| compound | space group | system | method | result |
|---|---|---|---|---|
| Lu2AuAlSe5 | P3m1 | - | LAK | computed band gap E$_{g}$ 0.00 eV |
| Ni$_{9}$Pt$_{2}$Fe | P4/mmm | +1% uniaxial strain parallel to [001] | EAM (force field) | average volume per atom 11.3 Å³ per atom |